Computed values

formula; space group; method; energy relative to the Cc phase [meV per atom]
CO₂; P4₂/mnm; PBEsol; 955.8